{"compound": "amorphous Ga-Zn-O with Ga:Zn = 2:1", "system": "O atom (bonded to 2 Ga and 1 Zn; 3.88 Å from the defect) at interstitial H (charge +1; as a hydroxyl; nearest metals Zn at 2.2 Å, Zn at 2.4 Å, Zn at 2.5 Å, Ga at 2.7 Å and Zn at 2.9 Å)", "method": "LAK on r2SCAN geometries", "remark": "such values missed their lab check; a learned potential made the glass", "¹⁷O NMR quadrupolar coupling parameter C_Q [MHz]": 4.03}
{"compound": "bare Mo(110)", "system": "reaction MoCl4* → MoCl3* + Cl* (further dissociation; following MoCl5 → MoCl4* + Cl*; the grafted Mo is bonded to four Mo of the surface), 1.12 nm² cell", "method": "r2SCAN+rVV10", "remark": "other bonds change too", "zero-point energy correction to the reaction energy [eV]": 0.01}
{"compound": "gaseous CH3CHNNNHCH(CH3)2", "method": "ωB97M-V//ωB97X-D3(BJ)", "remark": "not checked against measurements", "adiabatic ionisation potential (AIP) [eV]": 6.20}
{"compound": "amorphous InGaZnO_x (In/Ga/Zn molar ratio 2/1/3)", "system": "O atom (bonded to 2 In and 2 Zn; 2.43 Å from the defect) at an O vacancy holding one H (charge -1; as H on metal; the missing O was bonded to 2 In and 2 Zn; nearest metals Zn at 1.9 Å, In at 1.9 Å, Zn at 2.3 Å, In at 2.6 Å and Zn at 3.7 Å)", "method": "r2SCAN", "remark": "such values missed their lab check; a learned potential made the glass; it may ionize in a larger cell; metals trap two of the electrons, and in HSE06 such forms are almost never as stable as charge +1", "¹⁷O NMR quadrupolar coupling parameter C_Q [MHz]": -1.48, "η_Q": 0.80}
{"compound": "amorphous Ga-Zn-O with Ga:Zn = 5:1", "system": "Ga atom (with a share of the trapped electrons; neighbours O at 1.87, 1.90 and 1.92 Å; nearest metal Ga at 2.47 Å; 3.35 Å from the defect) at interstitial H (charge -1; as a hydroxyl; nearest metals Ga at 2.4 Å, Ga at 2.4 Å, Zn at 2.9 Å, Ga at 2.9 Å and Ga at 3.3 Å)", "method": "r2SCAN", "remark": "not checked against measurements; a learned potential made the glass; metals trap two of the electrons, and in HSE06 such forms are almost never as stable as charge +1; without the cell's charged background, about 0.2 eV higher per unit of positive charge; with the core hole its sign may differ", "Ga 1s BE shift (initial state only) vs. mean Ga BE of the defect-free film [eV]": -0.05, "initial-state ΔBE(Ga 1s) vs. the same atom without the defect [eV]": -0.20}
{"compound": "O at an interstitial site in amorphous InGaZnO4 formed by cooling at 3 K/ps", "system": "at a site where it rests at charge 0 as a peroxide ion, with O bonded to Ga at 1.89 Å, Zn at 2.01 Å, Ga at 2.27 Å, and O bonded to Ga at 1.96 Å, Zn at 2.26 Å, Fermi level at the conduction band minimum, against ½O2", "method": "r2SCAN", "remark": "a learned potential made the glass; not checked against measurements, and a related check on crystals missed; one site in one model", "formation energy in charge state 0 [eV]": 1.03, "formation energy in charge state -2 [eV]": -0.53}
{"compound": "polar orthorhombic (Pca21) ZrO2 with Y on 3.12% of the cation sites, Sc on 3.12% of the cation sites and compensating vacancies on 1.56% of the O sites", "system": "stress-free, one quasi-random Zr30YScO63 cell, uniform polarization reversal through the tetragonal structure", "method": "PBEsol", "remark": "the same calculation in r2SCAN+rVV10 missed its lab check; real films switch at far lower fields", "forward-switching intrinsic E_c, from the steepest gradient of the energy–polarization path [MV/cm]": 8.4, "E_c (intrinsic, max. path slope, backward) [MV/cm]": 7.4}
{"compound": "breakdown of CHOH already adsorbed on rhodium (111) into CH* and OH*", "method": "r2SCAN+rVV10//rev-vdW-DF2", "remark": "not checked against measurements; the slab's lower magnetic state isn't used", "reaction energy with each species adsorbed separately [eV]": -0.86}
{"compound": "gas-phase oxidative addition Rh(hfac)(CO)2 + SiH4 → RhH(SiH3)(hfac)(CO)2", "system": "hfac: hexafluoroacetylacetonate", "method": "ωB97M-V//ωB97X-D3(BJ)", "remark": "this method missed its lab check on activation energies", "Δ‡H at 298 K (singlet PES, referenced to separated reactants) [kJ/mol]": 48.4}
{"compound": "HCOOH adsorbed on the Ru(0001) surface precovered with 9.8 × 10^14 CO/cm²", "system": "slab cell with a surface area of 1.02 nm²", "method": "rev-vdW-DF2", "remark": "this method missed its lab check on clean surfaces", "chemisorption or physisorption energy (negative if bound) [eV]": -1.20, "ΔΔE_ads vs. clean surface (positive = weaker binding) [eV]": -0.36}
{"compound": "gas-phase dissociative ionization e⁻ + AlMe2(OH) → AlMe2⁺ + OH + 2 e⁻", "method": "ωB97M-V//ωB97X-D3(BJ)", "remark": "not checked against measurements", "thermodynamic threshold (T = 0 K) [eV]": 11.67}
{"compound": "isolated system of one neutral calcium atom and one neutral lead atom", "system": "most stable electronic state found", "method": "scalar-relativistic r2SCAN", "energy gap between the two lowest electronic configurations found at 2.2 Å [eV]": 0.09, "energy gap between the two lowest electronic configurations found at 2.4 Å [eV]": 0.38, "energy gap between the two lowest electronic configurations found at 2.6 Å [eV]": 0.48}
{"compound": "amorphous In-Ga-O with In:Ga = 3:1", "system": "In atom (bonded to 5 O at 2.03 to 2.31 Å), quenched sample no. 2, free of defects", "method": "LAK on r2SCAN geometries", "remark": "such values missed their lab check, which had only other elements; a learned potential made the glass", "C_Q(¹¹⁵In) [MHz]": 215}
{"compound": "In(C2O4)(H2O)4⁺ (aq)", "system": "octahedral, singlet, ligand bound by 2 carboxyl O; ligand, in any protonation state: oxalate", "method": "ωB97M-V/SMD//B3LYP-D4 with no outer waters", "WBI of the In–O bond to the ligand's carboxyl group": 0.38, "lowest Wiberg index between indium and an aqua ligand": 0.30, "max Wiberg BO for In–aqua bonds": 0.32}
{"compound": "isolated system of one neutral aluminum atom and one neutral molybdenum atom", "system": "spin-polarized (unrestricted), lowest state found", "method": "scalar-relativistic r2SCAN", "expectation value of S² at a separation of 1.8 Å": 3.86, "expectation value of S² at a separation of 2 Å": 8.87, "expectation value of S² at a separation of 2.2 Å": 9.01, "expectation value of S² at a separation of 2.4 Å": 9.20}
{"compound": "wz-AlN with a cation-site Sc concentration of 33.3%", "system": "(0001) film, +2% epitaxial strain, one Al32Sc16N48 SQS supercell, single-domain state", "method": "LDA", "remark": "not checked against measurements", "stress-form piezoelectric constant (e33) [C/m²]": 3.81, "stress-form piezoelectric constant (e31) [C/m²]": -0.86, "stress-form piezoelectric constant (e15) [C/m²]": -0.14, "e31,f piezoelectric coefficient of a substrate-clamped film [C/m²]": -4.77}